DFT (PBEsol) run on CsHg₂GaTe₄ in I222, orthorhombic finished: frequency of the lowest Γ-point optical mode (negative values denote imaginary frequencies) = 13.39 cm⁻¹
PET-OMat-S (machine-learned potential) run on Hf2Al in I4/mmm finished: frequency of the lowest Γ-point optical mode (negative values denote imaginary frequencies) = 129.1 cm⁻¹